According to HSE, Sn on Hf's site next to Ti on Hf's site in monoclinic HfO2 (P21/c) (charge +1, spin 1/2, about C1 symmetry, nucleus: O with 1 Ti at 1.89 Å and 2 Hf at 2.16 to 2.21 Å, 2.58 Å from the atom with the most spin) has a smallest-magnitude principal value of the ¹⁷O hyperfine tensor of -0.91 MHz, a ¹⁷O HFC principal value Aii (second largest in magnitude) of -1.72 MHz, a ¹⁷O A-tensor eigenvalue of largest magnitude of -47.1 MHz and a core-polarization contribution to the ¹⁷O isotropic hyperfine coupling constant of 13.2 MHz.